| Formula | Functional | Remark | Adsorption energy from the free atom (negative if bound) [eV] |
|---|---|---|---|
| individual Na adatom on the Ru(0001) slab with all fcc sites occupied by H atoms | r²SCAN+rVV10 | this method missed its lab check on metal adatoms | -2.250 |
| one Pt atom adsorbed on the Ta(110) slab with an applied equibiaxial tensile strain of 1.5% | GGA-PBEsol | the same calculation in r2SCAN+rVV10 missed its lab check on metal adatoms | -7.718 |
| a single Ru adatom on Pt(111) with a quarter monolayer of N | GGA-PBEsol | the same calculation in r2SCAN+rVV10 missed its lab check on metal adatoms; the adatom is metastable, as it's lower once it enters or rearranges the surface; the added element's arrangement is assumed | -5.646 |
| individual S atom on the (211) surface of Mo | RPBE | not checked against measurements | -5.521 |
| single Co adatom on Cu(100) with Sb in a quarter of its top layer | RPBE | the same calculation in r2SCAN+rVV10 missed its lab check on metal adatoms; the adatom is metastable, as it's lower once it enters or rearranges the surface; the added element's arrangement is assumed | -2.252 |